adlayer of C2H5 on Al/Cu-terminated η2-CuAl(001) (axes b < c < a), supercell area of 1.23 nm²; RPBE//rev-vdW-DF2 (remark: not checked against measurements; the surface itself rearranges; at best metastable in rev-vdW-DF2; a forced packing, past saturation; may be far too high, as forms that rebuild the surface were set aside); E_f per adsorbate at 9.7 nm⁻² (average, referenced to CH4(g) and H2(g)): 2.84 eV